crystal & method & bulk modulus [GPa] \\
\hline
wurtzite-derived zinc antimony nitride & DFT (r2SCAN) & 148 \\